Compound & Symmetry & Case & Theory & Result \\
\hline
Zr3Ni3Sb4 & I-43d & (110) surface & the study of adsorption in HSE06+D4 (starting from r2SCAN's structures) & energy change on carbon adsorption using the HSE06 hybrid functional with Grimme's D4 dispersion 2.14 eV \\
Mo2In2C(0001) & P63/mmc & - & the study of adsorption in HSE06+D4 (starting from r2SCAN's structures) & energy change on carbon adsorption using the HSE06 hybrid functional with Grimme's D4 dispersion 3.69 eV; energy change on oxygen adsorption using the HSE06 hybrid functional with Grimme's D4 dispersion 0.13 eV; E_ads(C) − E_ads(O) (HSE06+D4) 3.56 eV \\
Cr3Nb9S16(0001) & P-3m1 & - & the study of adsorption in HSE06+D4 (starting from r2SCAN's structures) & energy change on carbon adsorption using the HSE06 hybrid functional with Grimme's D4 dispersion 3.82 eV \\